| Compound | Symmetry | Method | Theoretical electronic band gap [eV] | experimental value |
|---|---|---|---|---|
| epsilon-FeSi | P213 | SCAN | 0.38 | band gap 0.06 eV (B20, approximate value) |
| ZnCdP2O7 | C2 | PBE0 | 5.83 | - |